First-principles data

Q: What does RPBE give for the Rh overlayer on Ru/Ir(111) (−1% applied strain, 50 °C)?
A: The d-band centre is -1.83 eV, the lowest exchange energy with the second layer is 0.43 eV and the CO adsorption energy is -1.46 eV.

Q: What does our DFT code (PBE) give for the +1.5% strained Pd3Au/Ru(0001) surface at 120 °C?
A: The d-band centre is -2.25 eV, the lowest exchange energy with the second layer is 1.46 eV, the CO adsorption energy is -1.39 eV, the C-O stretch of atop CO is 2061 cm⁻¹ and the CO coverage is 0.49 ML.

Q: What does our DFT code (PBE) give for the +1% strained Rh3Ag/Ir(111) surface at 150 °C?
A: The d-band centre is -1.81 eV, the lowest exchange energy with the second layer is 0.24 eV, the CO adsorption energy is -2.00 eV and the C-O stretch of atop CO is 2012 cm⁻¹.

Q: What does VASP (RPBE) give for the Pd3Ag/Au/Pd(111) heterostructure subjected to −2% strain at T = 0 °C?
A: The d-band centre is -1.41 eV, the lowest exchange energy with the second layer is -0.37 eV, the CO adsorption energy is -1.63 eV and the CO coverage is 0.50 ML.